Crystal	Space group	Case	Functional	Remark	Surface energy [J m⁻²]
Al1 Ir3 Ti2	C2/m	(001)-oriented surface	r2SCAN	-	2.35
B2 Cu3 In1 O6	R-3	(11-26)-oriented surface	r2SCAN	may be polar	0.80
Ag1 Al1 Hg2 Te4	I-42m	(101)-oriented surface	r2SCAN	perhaps lowered by a distortion	0.22
Be9 Cu2 Pt1	P-4m2	(110)-oriented surface	r2SCAN	-	2.46
Ag1 Cu2 Te4 V1	P-42m	(112)-oriented surface	r2SCAN	may be polar	0.49
Ac1 Ge2 Ru2	I4/mmm	(001)-oriented surface	PBEsol	-	1.23
ordered In$_{0.25}$Al$_{0.75}$Sb	P-43m	(210)-oriented surface	r2SCAN+rVV10	-	0.83
Fe4 Mn1 Si3	Amm2	(100)-oriented surface	r2SCAN	-	1.83